{"formula": "La2MgPdO6", "sg": "P2_1/c", "xc": "r2SCAN meta-GGA", "F_vib(50 K) [meV/atom]": 61, "F_vib(100 K) [meV/atom]": 59, "F_vib(200 K) [meV/atom]": 50, "F_vib(298 K) [meV/atom]": 32, "F_vib(600 K) [meV/atom]": -59, "F_vib(1000 K) [meV/atom]": -236}
{"formula": "Sr2Zn2Sb2O", "sg": "P6_3/mmc", "xc": "r²SCAN + spin-orbit coupling", "remark": "The undoped crystal's own electrons and holes change the coefficient by 10 μV/K or more up to 10¹⁸ per cm³ at 900 K, and the second set's often at heavier doping and lower temperature too. Those values hang on the gap, and on giving electrons and holes the same relaxation time. r2SCAN usually makes a gap too narrow. HSE06 gives these bands a gap of 0.94 eV", "Seebeck tensor component S_aa at 600 K without doping [μV K⁻¹]": 16, "Seebeck tensor component S_aa at 900 K without doping [μV K⁻¹]": -48}
{"formula": "Ba2As2O5", "sg": "P2_1/c", "case": "at 300 K", "xc": "r2SCAN meta-GGA", "median heat-carrier MFP [nm]": 9.4, "median group velocity of heat-carrying phonons [km/s]": 1.9, "τ_median of heat-conducting phonons [ps]": 4.4}
{"formula": "ZnInGaTe2Se2", "sg": "C2", "xc": "r²SCAN+rVV10", "average self-force constant of Zn [N/m]": 88, "average self-force constant of In [N/m]": 128, "average self-force constant of Ga [N/m]": 142, "average self-force constant of Te [N/m]": 117, "average self-force constant of Se [N/m]": 118}